Calculated properties

formula; symmetry; method; elastic-constant Debye temperature T_D [K]
CuAl2Ga3O8; R3m; hybrid DFT (HSE06); 608.0
AlZnTi; No. 187; HSEsol; 570.9
CsRbLi2Se2; P4mm; DFT-PBEsol; 196.7
CGe2Pb4Si; No. 121; PET-MAD-S 1.6 (machine-learned potential); 193.9
NiSrSeO6; No. 149; DFT-PBEsol; 492.9
PdPt4Ag4; I4/mmm; EAM (force field); 254.2
HgK2SiSe4; No. 121; DFT-PBEsol; 169.6
SnCu2STe2; No. 36; MACE-MPA-0 (machine-learned potential); 172.4
Be2AuGaSe4; I-42m; DFT-PBEsol; 276.0
ScRhCuMg; F-43m; DFT-PBEsol; 318.8
AgPt3Mo4; No. 35; DFT-PBEsol; 393.7
LaSeF; R-3m; DFT-PBEsol; 213.5
ZnRh2Ru; No. 123; DFT-PBEsol; 475.7
Zn4Mg3S5Se2; No. 160; DFT-PBEsol; 300.7
K4Na2PBi; No. 187; HISS; 196.5
Mg3Cd2STe4; No. 160; DFT-PBEsol; 179.3